First-principles data

HfZr12In3 (space group P4/mmm) by r²SCAN => per-atom electron population of the occupied Hf(5d) states 2.9, normalized first moment of the occupied Hf 5d projected density of states about EF -1.45 eV, per-atom electron population of the occupied Zr(4d) states 3.1, normalized first moment of the occupied Zr 4d projected density of states about EF -1.42 eV, per-atom electron population of the occupied In(5s) states 1.1, normalized first moment of the occupied In 5s projected density of states about EF -6.28 eV
GaCr₃ (space group Fm3̄m) by r²SCAN => average Bader charge of Cr 0.20 e, average Bader charge of Ga -0.61 e
UBa₂Li₂Se₅ (space group C2/m) by r2SCAN+rVV10 => Ba quadrupolar coupling magnitude 38.9 MHz, highest Ba NQR frequency 19.8 MHz
Ce₃Tl₄S₈ (space group R3̄m) by HSE06 => calculated minimum direct energy gap 0.97 eV, calculated band gap with SOC 0.77 eV, calculated lowest direct bandgap including spin-orbit interaction 0.87 eV
scheelite-type strontium molybdate by r²SCAN => per-atom electron population of the occupied Mo(4d) states 3.4, occupied Mo 4d band center relative to the valence band maximum -3.54 eV, per-atom electron population of the occupied O(2p) states 4.9, occupied O 2p band center relative to the valence band maximum -1.80 eV
Nb₂TiC₃ (space group C2/m) by r²SCAN => per-atom electron population of the occupied Ti(3d) states 2.7, normalized first moment of the occupied Ti 3d projected density of states about EF -3.76 eV, per-atom electron population of the occupied Nb(4d) states 3.9, per-atom electron population of the occupied C(2p) states 3.3, normalized first moment of the occupied C 2p projected density of states about EF -4.17 eV
ZrSe₂S (space group P2₁/m) by r2SCAN+rVV10 => hydrostatic pressure coefficient of the energy gap -111 meV/GPa, calculated dE_g/d ln V 3.99 eV, calculated dE_g^dir/d ln V 1.52 eV, bulk modulus of elasticity 36.1 GPa
Ga₂Ir₂Co₂MnTi (space group P4̄m2) by r²SCAN => interband contribution to ε2 at 0.5 eV 16, interband contribution to ε2 at 0.75 eV 16, interband contribution to ε2 at 1 eV 18, interband contribution to ε2 at 1.25 eV 20, interband contribution to ε2 at 1.5 eV 21, interband contribution to ε2 at 2 eV 21
Pt₂ScSi₂ (space group P4/nmm) by r²SCAN => per-atom electron population of the occupied Sc(3d) states 1.9, normalized first moment of the occupied Sc 3d projected density of states about EF -2.22 eV, per-atom electron population of the occupied Pt(5d) states 8.9, normalized first moment of the occupied Pt 5d projected density of states about EF -4.84 eV, per-atom electron population of the occupied Si(3p) states 3.0, normalized first moment of the occupied Si 3p projected density of states about EF -4.57 eV
TaCsSiS₅ (space group P1̄) by HSE06 => calculated minimum direct energy gap 1.65 eV, calculated band gap with SOC 1.64 eV, calculated lowest direct bandgap including spin-orbit interaction 1.64 eV
Pt₃Hf₃As₄ (space group I4̄3d) by r²SCAN => per-atom electron population of the occupied As(4p) states 3.7, occupied As 4p band center relative to the valence band maximum -3.47 eV
Rb2NaMg2H7 (space group I4/mmm) by r²SCAN => per-atom electron population of the occupied Rb(4p) states 6.0, occupied Rb 4p band center relative to the valence band maximum -10.51 eV, per-atom electron population of the occupied H(1s) states 1.7, occupied H 1s band center relative to the valence band maximum -1.65 eV
CuNb₅ (space group Cmmm) by r²SCAN => first-neighbor distance r(Nb–Nb) 2.74 Å, nearest-neighbour Nb–Cu distance 2.78 Å
Fe6NiIr (space group P4/mmm) by r²SCAN => CIELAB lightness L* 82, CIELAB a* (+ red, − green) -2, color parameter b* 6, CIELAB chroma 7
ScAg₂BaSe₄ (space group I222) by r2SCAN+rVV10 => 400–700 nm absorption cross section per volume of a sphere in water in the small-particle limit 6.0 μm²/μm³, 700–1350 nm absorption cross section per volume of a sphere in water in the small-particle limit 6.0 μm²/μm³
C₇H₅ClN₂O₃ (space group P2₁/c) by r2SCAN+rVV10 shifted to the HSE06 gap => direct-transition absorption onset at α = 1 × 10⁴ cm⁻¹ 3.56 eV, calculated absorption threshold measured from the band-gap energy 0.01 eV, direct-transition absorption onset at α = 10 × 10⁴ cm⁻¹ 3.58 eV, absorption coefficient at 589 nm from direct transitions 0.00 per μm, photovoltaic efficiency limit of a 0.5 μm film from direct optical transitions 1.0 %